Task: estimate the r2SCAN with HSE06 band edges result for a Sb atom occupying a Ge lattice site (SbGe) in tetragonal Al1 Cu1 Ge1 S4 (No. 82).
Answer: ZPL energy for electron capture by the +1 charge state 1.61 eV, relaxation energy for electron capture in charge state +1 0.45 eV, average phonon energy ⟨ħω⟩ for electron trapping at a defect of charge +1 42 meV, lower limit on the Huang–Rhys factor for electron capture by a center of charge +1 10.6, configuration-coordinate crossing-point barrier for electron capture by the +1 charge state 0.75 eV and PL peak position for radiative electron capture by the +1 charge state 1.16 eV

Q: What does r2SCAN+rVV10 with HSE06 band edges give for an I atom occupying a Se lattice site (ISe) in monoclinic In1 Sb1 Se1 (No. 8) (site 2a at 0.89 0 0.22) (remark: further charges may be stable)?
A: The zero-phonon transition energy for hole capture by the q = -1 defect is 1.22 eV, the Franck–Condon relaxation energy on hole trapping by the -1 charge state is 0.27 eV, the average phonon energy for hole capture in charge state -1 is 10 meV, the S (Huang–Rhys, lower bound) for h⁺ capture at q = -1 is 27.8, the classical barrier ΔE_b for non-radiative hole capture in the -1 charge state is 0.86 eV and the emission peak energy for radiative hole capture in charge state -1 is 0.95 eV.